{"compound": "D022 niobium trialuminide", "method": "v2-sregTM", "electronic DOS in a window of about ±0.2 eV centered on the Fermi energy [states/eV per atom]": 0.161, "average vF [10⁵ m/s]": 2.871}
{"compound": "AgPd2Zn", "space_group": "Fm-3m", "system": "started as I4/mmm", "method": "PBEsol", "remark": "doubtful: differences from other cells or methods may come from unequal k-meshes, smearings or other settings", "bulk elastic modulus [GPa]": 161}
{"compound": "K₂InH₅ (potassium indium hydride)", "space_group": "P4/mmm", "method": "RPA@r²SCAN", "remark": "doubtful: it includes the strain energy of another functional's geometry", "formation energy from the elements [eV/atom]": -0.07}
{"compound": "WSiO₄", "space_group": "Pmm2", "system": "ordered, space group Pmm2, 40% unlike pairs", "method": "vdW-DF", "electronic DOS in a window of about ±0.4 eV centered on the Fermi energy [states/eV per atom]": 0.230}
{"compound": "SrPbCl₆ (strontium lead chloride)", "space_group": "R-3m", "method": "r²SCAN+D3(BJ)", "mass density [g/cm³]": 3.076, "mean NN distance [Å]": 2.600, "length of lattice vector c [Å]": 7.488, "mean bond length between the Pb site and its 6 nearest neighbours [Å]": 2.546}
{"compound": "LiF2H", "space_group": "R-3m", "method": "SevenNet-0 (machine-learned potential)", "volume [Å³/atom]": 8.9}
{"compound": "Cd4ZnHgSe5Te", "space_group": "Cm", "method": "r2SCAN", "volume [Å³/atom]": 28.9}
{"compound": "Si2H7N3O2", "space_group": "P-1", "method": "r²SCAN+D3(BJ)", "volume [Å³/atom]": 10.6}